Simulation summary

We ran r2SCAN+rVV10//rev-vdW-DF2 on the reaction HCHO* → CH2* + O* on Ru(0001) precovered with 11.8 O per nm² (1.02 nm² cell) (remark: not checked against measurements) and found that its ΔEr (each adsorbed species calculated separately) is -0.04 eV.
When the Cu(111)/bcc Ta(110) CSL heterointerface containing Na (solute coverage 1 atom per 0.78 nm², 14:10 coincidence cell, 10.2° rotation, Ta strained 3.1% and -2.7%) is calculated with RPBE (remark: the same calculation in r2SCAN missed its lab check; an idealized interface, with no sites tried inside the Ta; the conductor would break within itself first), the solute-induced change in the work of separation per solute atom in the Rice-Wang model, solute on the Cu side after fracture (negative = embrittling) is -1.83 eV.
We ran HSE on a substitutional gold atom in diamond (carbon) (charge -2, spin 1/2, about Cs symmetry, nucleus: C with 3 C at 1.48 to 1.49 Å and 1 Au at 1.92 Å, with the most spin) and found that its ¹³C Fermi contact term a is 59.1 MHz, its anisotropic ¹³C HFC A_aniso (A∥ = A_iso + 2A_aniso) is 39.5 MHz, its N↑ − N↓ in the atom's Voronoi cell is 0.314 electrons, its s-orbital spin population in the atom's PAW sphere is 0.015 electrons and its integrated p spin density inside the atomic PAW sphere is 0.211 electrons.
When interstitial H (charge +1; 0.6 Å into the amorphous InGaZnO4 from the interface; nearest its centre are H at 0.0 Å, O at 1.0 Å and O at 2.1 Å) in a stack of amorphous InGaZnO4 with an amorphous SiO2 overlayer (model #2) is calculated with PBEsol on HSE06 geometries (remark: atoms' shifts narrowly missed their lab check; one small model of the interface; atoms move off their sites), the defect-induced O 1s BE shift in the initial-state approximation (one atom, 1.0 Å from the defect center) is 1.02 eV, the defect-induced O 1s BE shift in the initial-state approximation (one atom, 2.1 Å from the defect center) is 0.61 eV, the defect-induced O 1s BE shift in the initial-state approximation (one atom, 2.4 Å from the defect center) is 1.05 eV, the defect-induced Si 2p BE shift in the initial-state approximation (one atom, 2.5 Å from the defect center) is 0.81 eV, the defect-induced Ga 2p BE shift in the initial-state approximation (one atom, 2.5 Å from the defect center) is 0.60 eV and the defect-induced O 1s BE shift in the initial-state approximation (one atom, 2.6 Å from the defect center) is 0.45 eV.
When AlN:Y (33.3 cat%), layered hexagonal structure with the layers fixed flat (film constrained in plane to the (0001) net of the wurtzite phase, equibiaxial strain +3%, alloy modeled by one Al32Y16N48 SQS) is calculated with r²SCAN (remark: not checked against measurements), the relative energy (wurtzite film = 0) is 198.5 meV per formula unit.
We ran r²SCAN on an O atom (bonded to 4 In; 3.45 Å from the defect) at an O vacancy holding one H (charge +1; as H on metal; the missing O was bonded to 3 In; nearest metals In at 1.9 Å, In at 2.0 Å, In at 2.1 Å, Zn at 3.5 Å and In at 3.5 Å) in amorphous In-Zn oxide (In:Zn = 5:1) (remark: such values missed their lab check; a learned potential made the glass) and found that its ¹⁷O quadrupole coupling constant (C_Q) is 3.25 MHz and its asymmetry parameter of the nuclear quadrupole interaction is 0.47.
When the elementary step CH3OH* → CH3* + OH* on Mo(321) at an I precoverage of 6.3 nm⁻² (slab area 1.11 × 10⁻¹⁴ cm² per cell) is calculated with rev-vdW-DF2 (remark: this method missed its lab check on clean surfaces' barriers; a structure isn't fully relaxed; the program warned about an electronic state), the reaction barrier measured from the adsorbed reactant is 1.26 eV, the activation energy of the reverse reaction from the separately adsorbed products is 2.59 eV, the transition-state level on the energy profile, with the gas-phase reactant as zero is 0.56 eV and the ΔETS relative to the clean surface (gas-phase reference for both) is 0.81 eV.
When GaN(10-10), with one NH2 on each top Ga and one H on each top N, after adsorbing 4.1 HCl per nm² (0.99 nm² cell) is calculated with r2SCAN+rVV10, the mean Bader charge (added Cl held by hydrogen bonds alone) is -0.75 e.
When Au on N's site in V2N [P-31m] (the lowest of the inequivalent sites) is calculated with r²SCAN (remark: not checked against measurements), the E_sol(Au) vs. bulk Au and N2 is 8.08 eV.
When one impact of a neutral 50 eV Ar atom on β-Si3N4(0001) slab with 6.0 F atoms and 6.0 NH groups per nm² (normally incident, aimed 0.15 Å from H at height 0.7 Å and 0.52 Å from N at depth 0.2 Å, substrate temperature 0 K, depths relative to the highest substrate atom, negative above it) is calculated with r2SCAN molecular dynamics (remark: one trajectory, not a mean), the increase in potential energy at t = 0.8 fs is -0.03 eV, the increase in potential energy at t = 5 fs is 0.04 eV, the increase in potential energy at t = 9.2 fs is 1.01 eV, the increase in potential energy at t = 13.5 fs is 6.45 eV, the increase in potential energy at t = 16.7 fs is 11.81 eV and the increase in potential energy at t = 18.3 fs is 14.66 eV.
When an H atom (of a hydroxyl; nearest O at 0.980 and 2.34 Å; its O has Zn at 2.00 Å (which has 4 O), In at 2.14 Å (5 O), In at 2.15 Å (5 O); H at 1.58 Å) at an O vacancy with two H 3.6 and 3.9 Å away (charge +2; as one H on metal and a hydroxyl; the missing O was bonded to 1 In and 3 Zn; the metals nearest to the vacant site are Zn at 1.7 Å, Zn at 2.2 Å, Zn at 2.2 Å, In at 2.5 Å and Zn at 3.0 Å) in amorphous mixed oxide of indium, gallium and zinc in the atomic proportions 2:1:3 is calculated with LAK on r2SCAN geometries (remark: such values missed their lab check, which had only other elements; a learned potential made the glass), the ²H QCC (C_Q) is 0.247 MHz and the asymmetry parameter of the nuclear quadrupole interaction is 0.05.
We ran PBE0-D3(BJ) on r2SCAN+rVV10 geometries on one triplet O2 molecule in SnO2 in the amorphous state (in the limiting constriction of one cell, whose centre lies 1.37 Å from the nearest atom of the undistorted network, shortest contact 2.18 Å for O···Sn) (remark: not checked against measurements; a learned potential made the glass; bonds of the glass change; the search can miss sites where the gas takes an electron or reacts; what the saddle joins is unconfirmed; the barrier is only a lower bound for its path; the gas is partly an ion, which semilocal DFT favours; some of the gas's spin passes to the glass; a lower path may be missing) and found that its percolation barrier for permeation through the glass, measured from the free gas is 5.11 eV and its Ea for diffusion (highest transition state on the easiest route through the glass vs. the most stable site) is 3.18 eV.
We ran ωB97M-V/SMD//B3LYP-D4 on the aqueous cleavage of the Si-O bond of Si-OH at a corner of the cage Si4O6, whose other corners bear H (a cluster model of SiO2) by H3PO4 (3 additional explicit water molecules, 1 M etchant, associative mechanism) (remark: this method missed its lab check) and found that its G(reactant complex) − G(separated reactants) at 25 °C is 12.3 kJ/mol and its ΔG of TS1 for Si-O bond formation at 25 °C with respect to the separate reactants is 39.6 kJ/mol.
When the reaction 3 MoI4(g) + 13 SiCl4(g) + 8 H2(g) → Mo3Si(s) + 12 SiCl3I(g) + 16 HCl(g) is calculated with RPBE//rev-vdW-DF2 (remark: this method missed its lab check, putting depositions too far uphill), the reaction energy from total electronic energies is 6.55 eV, the free energy of reaction, ΔGr, at 200 °C and a partial pressure of 1 bar for each gas is 3.12 eV, the free energy of reaction, ΔGr, at 300 °C and a partial pressure of 1 bar for each gas is 2.39 eV and the free energy of reaction, ΔGr, at 400 °C and a partial pressure of 1 bar for each gas is 1.68 eV.
We ran RPBE//rev-vdW-DF2 on the reaction AlH(CH3)2* → AlH(CH3)* + CH3* on Al/Ir-terminated IrAl(110) precovered with 3.9 Al per nm² (1.02 nm² cell) (remark: it may split as it lands; the saddle is mainly another motion than the bond's breaking) and found that its reaction barrier measured from the adsorbed reactant is 0.81 eV.
We ran r2SCAN+rVV10 on a V atom (in C6H14O3V; bonded to 3 O, and to Si of the surface) of the adsorbed product of the step Si-H* + VO(OiPr)3 → Si-VO(OiPr)2* + iPrOH on Si(100)-(2×1) with two H atoms per dimer, one at each end (adsorbed at an areal density of 0.85/nm²) (remark: the product may have lower forms) and found that its minimum V–O bond length is 1.59 Å, its V-O bond length (max) is 1.75 Å, its length of the V-Si bond to the substrate is 2.49 Å and its vertical offset Δz from the highest non-H atom of the pre-adsorption surface is 2.5 Å.